At the PET-OMat corrected by r²SCAN level, MnPd3O8 (space group R-3m) shows a maximum minus minimum axial CTE (300–1200 K, MD with a DFT-corrected MLIP) of 0.3 ppm/K and an unsigned secant linear expansion coefficient α from 300 K to 1200 K of 7.9 ppm/K.
According to the RPA on formation and cohesion (on r²SCAN's orbitals), ordered Sr₀.₅Ca₀.₅F₂ (space group I4₁/amd, No. 141) has a RPA cohesive energy of 5.18 eV atom⁻¹ and a ΔE_f^RPA of -4.18 eV atom⁻¹.